Simulation summary

Compound & System & Theory & Remark & Cation ⟨q_Bader⟩ in cation layer 13 [e] & Cation ⟨q_Bader⟩ in cation layer 14 [e] & Cation ⟨q_Bader⟩ in cation layer 15 [e] & Cation ⟨q_Bader⟩ in cation layer 16 [e] \\
\hline
t-BaTiO3(001) (space group P4mm) between Rh-terminated RhAl(001) electrodes in short circuit & 16 cation planes thick, ending in TiO2 below and BaO above, CsCl-type RhAl strained to fit the film, abrupt single-domain model, polarized toward the top interface, planes counted from the interface that the polarization points away from & r2SCAN+rVV10 & not checked against measurements; the electrode is strained by up to 5.7% & 2.28 & 1.56 & 2.27 & 1.50 \\